Computed values

Crystal & Case & Theory & Remark & Result \\
\hline
wurtzite-phase Al0.67Sc0.33N(0001) layer between two platinum (111) contacts held at the same potential & 8 cation planes thick, ordered alloy with zigzag chains of the rarer cation, fcc Pt strained to fit the film, single domain, with 1/3 F added for each outermost cation at its top interface & PBEsol on r2SCAN+rVV10 geometries & not checked against measurements; an interface reacted & difference in electron barrier height averaged over both contacts (upward minus downward polarisation) -0.73 eV; ΔE (Pup state minus P_down state) -0.24 J m-2 \\
metal-ferroelectric-metal stack of (001)-oriented P4mm PbZr0.5Ti0.5O3 and Cr(001) electrodes at zero bias & 16 cation planes thick, ending in (Zr,Ti)O2 below and PbO above, ordered alloy, bcc Cr strained to fit the film, abrupt single-domain model & LDA on r2SCAN+rVV10 geometries & not checked against measurements; sensitive to spin; a band edge may be pinned at the Fermi level; carriers spilled into the film in r2SCAN+rVV10, so barriers and fields reflect a pinned band edge, not the interface; electrons in the film probably pin an interface's barrier & difference in electron barrier height averaged over both contacts (upward minus downward polarisation) 0.24 eV \\
shorted FeCAP made of (111)-oriented Pca21 Hf0.5Zr0.5O2 and Ru(0001) electrodes & 6 cation planes thick, ordered alloy, hcp Ru strained to fit the film, abrupt single-domain model, polarization counted from cubic fluorite, with Zr in place of all the outermost cations at its top interface & RPBE on r2SCAN+rVV10 geometries & not checked against measurements & difference in electron barrier height averaged over both contacts (upward minus downward polarisation) 0.04 eV; ΔE (Pup state minus P_down state) -0.01 J m-2 \\
wurtzite-phase Al0.67Sc0.33N(0001) layer between two molybdenum (110) contacts held at the same potential & 8 cation planes thick, ordered alloy with zigzag chains of the rarer cation, bcc Mo strained to fit the film, abrupt single-domain model, with Ru in place of the metal of the electrode's first plane at its top interface & LDA on r2SCAN+rVV10 geometries & not checked against measurements; an electrode reconstructed & difference in electron barrier height averaged over both contacts (upward minus downward polarisation) -0.24 eV; ΔE (Pup state minus P_down state) -0.82 J m-2 \\